Calculated properties

DFT-r2SCAN predicts that an O atom (neighbours Zn at 2.05 Å (which has 5 O), In at 2.12 Å (5 O), In at 2.18 Å (5 O), In at 2.27 Å (5 O); 2.72 Å from the defect) at an O vacancy holding one H (charge +1; as H on metal; the missing O was bonded to 3 In and 1 Zn; nearest metals In at 2.1 Å, In at 2.3 Å, In at 2.4 Å, Zn at 2.4 Å and Zn at 3.0 Å) in amorphous form of InGaZnO4 (remark: not checked against measurements; a learned potential made the glass; without the cell's charged background, about 0.2 eV higher per unit of positive charge; with the core hole its sign may differ) has an O 1s binding energy shift in the initial-state approximation, relative to the O mean in the pristine film of 0.35 eV and an initial-state oxygen 1s core-electron binding energy minus that of the same atom without the defect of 0.48 eV.